First-principles data

DFT (LDA) run on calcium beryllium nitride CaBe2N2 (I4/mcm, tetragonal), (100)-oriented surface, 11.1 Å thin film (remark: doubtful: it includes the strain energy of another functional's geometry) finished: surface energy σ = 2.70 J m-2
DFT (r2SCAN) run on CGe6Si (P1, triclinic) finished: density of states N(E) averaged over approximately EF ± 0.4 eV = 0.091 states/eV per atom
hybrid DFT (HSE06) run on K2IrCl2Br4 (C2/m), (001) surface, 5.8 Å film (remark: doubtful: it includes the strain energy of another functional's geometry) finished: surface energy σ = 0.05 J m-2
PET-OMat-S (machine-learned potential) run on CScSeY (R3m, rhombohedral) finished: lowest optical-branch frequency at the BZ center (negative for an imaginary mode) = 132.4 1/cm
DFT (r2SCAN) run on intermetallic MgLaCu (P-62m, hexagonal), neutral La vacancy (V_La), 27-site supercell finished: mean outward NN displacement Δr around the defect = -0.049 Å, maximum host-atom displacement Δr_max = 0.352 Å
DFT (r2SCAN) run on Pt8Ni (I4/mmm) finished: density of states N(E) averaged over approximately EF ± 0.2 eV = 1.322 states/eV per atom, electron spin polarization in an energy window around EF = -33.97 %, highest spin magnetic moment among all atomic sites = 1.137 μ_B
hybrid DFT (HSE06) run on spinel Ga2O4Zn, substitutional Ir impurity at the Zn site (Ir_Zn), sublattice concentration 1/4 (remark: doubtful: it includes the strain energy of another functional's geometry) finished: substitutional energy = 5.62 eV
DFT (r2SCAN) run on lithium barium aluminum fluoride LiBaAlF6 (P312, trigonal), (11-20)-oriented surface, 7.7 Å thin film finished: ionization potential (IP) = 8.04 eV